First-principles data

r²SCAN+rVV10 predicts that Ta(NMe2)5 adsorbed on Ru(0001), with a quarter layer of O in hcp hollows (2×2) (molecularly adsorbed at 0.99 per nm²) has a net Bader charge of the adsorbate of 0.24 e and an adsorbate-induced work function change of -1.72 eV.